{"compound": "L21 MnFe2Si (110)", "system": "7.7 Å thick", "method": "LDA", "work function [eV]": 5.14}
{"compound": "manganese bismuth telluride (MnBi2Te4)", "system": "neutral missing Te atom (next to 3 Mn) in a sheet, with +0.8% equibiaxial in-plane strain applied to a 28-atom cell", "method": "PBEsol", "remark": "doubtful", "work function [eV]": 4.01}